{"compound": "Cu2AgMg3", "space_group": "P-3m1", "method": "r2SCAN meta-GGA", "energy of formation [eV/atom]": -0.10}